Simulation summary

Formula & Space group & Case & Method & Bulk modulus [GPa] \\
\hline
WMoSe2S2 & P-6m2 & 4 + 4 superlattice & PET-OMat-S+D3(BJ) (machine-learned potential) & 58 \\